Calculated properties

Calculations on Tb<sub>5</sub>ZrN<sub>6</sub> (C2/m) with r2SCAN yield an elastic modulus (E) of 330 GPa.